Computed values

With r²SCAN + harmonic transition-state theory, we obtain for a Ga dangling-bond centre with two As and one O neighbours near the interface of Al2O3 and cation-terminated In0.5Ga0.5As(001) (0.5 Å into the In0.5Ga0.5As from interface 1, the upper cation-terminated (001) face of In0.5Ga0.5As against Al2O3, total charge 0, reaction: Ga-H + H2O → Ga-OH + H2) (remark: one path at one site in one model; only H's modes are counted, with one too many at the saddle; no tunnelling; not checked against measurements) a k_f,H/k_f,D at 125 °C of 1.7 and a k_f,H/k_f,D at 400 °C of 1.2.
With r²SCAN + harmonic transition-state theory, we obtain for a regular Si-Si bond near the interface of SiO2 on Si0.75Ge0.25(001) strained to Si (1.6 Å into the Si0.75Ge0.25 from interface 1, total charge 0, reaction: Si-Si + H2S → Si-SH + H-Si) (remark: one path at one site in one model; an end point may not be fully relaxed; more than one step, with one saddle converged; the reactants have a lower arrangement; only H's modes are counted, with one too many at the saddle; no tunnelling; not checked against measurements) a k_f,H/k_f,D at 125 °C of 1.3 and a k_f,H/k_f,D at 400 °C of 1.2.